{"compound": "HfTiW4", "space_group": "F-43m", "system": "(211) surface", "method": "DFT (r2SCAN)", "surface energy [J m⁻²]": 3.30}
{"compound": "Ta2Si", "space_group": "I4/mcm", "method": "r2SCAN+rVV10", "calculated density [g/cm³]": 13.57, "energy relative to competing phases [meV atom⁻¹]": -5, "atomisation energy per atom [eV per atom]": 7.79, "density of states at the Fermi energy [per eV per atom]": 0.47, "experimental value": "density 13.54 g/cm³ (tetragonal, X-ray density)"}
{"compound": "TcO(PO4)", "space_group": "P4/n, tetragonal", "system": "(0 0 1) surface", "method": "DFT (r2SCAN)", "surface energy [J m⁻²]": 0.06}
{"compound": "Na26YNb7O32", "space_group": "P1, triclinic", "system": "element: Na", "method": "DFT (r2SCAN)", "binding energy of the most easily removed Na atom [eV]": 1.37, "deintercalation potential of the least strongly bound Na atom [V]": 1.37, "volume occupied by the most loosely bound sodium atom [Å3]": 12.2, "change in total magnetic moment of the cell on removing one Na atom [μB]": 1, "V_onset for Na extraction [V]": 1.37}
{"compound": "LiMn2Si2Te6", "space_group": "R-3, rhombohedral", "method": "DFT (r2SCAN)", "G [GPa]": 14, "modulus of elasticity in tension [GPa]": 35}
{"compound": "CoRuP2", "space_group": "P21", "method": "DFT (r2SCAN)", "calculated density [g/cm³]": 7.37, "energy relative to competing phases [meV atom⁻¹]": 1, "atomisation energy per atom [eV per atom]": 5.04, "density of states at the Fermi energy [per eV per atom]": 0.20}
{"compound": "CsLiMnAs2", "space_group": "I-4m2, tetragonal", "method": "DFT (r2SCAN)", "calculated density [g/cm³]": 4.33, "atomisation energy per atom [eV per atom]": 2.81, "density of states at the Fermi energy [per eV per atom]": 0.378}
{"compound": "RbKSn2", "space_group": "I41/acd, tetragonal", "system": "(1 1 1) surface", "method": "r2SCAN+rVV10", "remark": "perhaps lowered by a distortion", "surface energy [J m⁻²]": 0.36}
{"compound": "Rb2Sr2GeNb2O10", "space_group": "P4/mmm", "method": "DFT (r2SCAN)", "calculated density [g/cm³]": 5.38, "energy relative to competing phases [meV atom⁻¹]": 30, "atomisation energy per atom [eV per atom]": 5.69}
{"compound": "Bi4S3F6", "space_group": "I-43d, cubic", "method": "hybrid DFT (HSE06)", "calculated E_g^dir [eV]": 1.68}
{"compound": "Ac5RuS4", "space_group": "I4/m, tetragonal", "method": "DFT (r2SCAN)", "G [GPa]": 28, "modulus of elasticity in tension [GPa]": 72}
{"compound": "Li2PbTe2", "space_group": "P-3m1, trigonal", "system": "H interstitial", "method": "the study of a defect (r2SCAN, against HSE06's band edges)", "mid-gap defect formation energy in the most favourable chemical-potential limit [eV]": 2.00}
{"compound": "CePt8", "space_group": "P-31m, trigonal", "method": "DFT (r2SCAN)", "G [GPa]": 51, "modulus of elasticity in tension [GPa]": 143}
{"compound": "Mg2TlIn5Si2As2P8", "space_group": "P-421m, tetragonal", "method": "DFT (r2SCAN)", "volume [Å³ per atom]": 24.4}
{"compound": "HfCd", "space_group": "P4/nmm, tetragonal", "method": "DFT (r2SCAN)", "volume [Å³ per atom]": 21.4}
{"compound": "V6CN", "space_group": "Pnn2, orthorhombic", "method": "DFT (r2SCAN)", "calculated density [g/cm³]": 5.99, "atomisation energy per atom [eV per atom]": 5.60, "density of states at the Fermi energy [per eV per atom]": 0.668}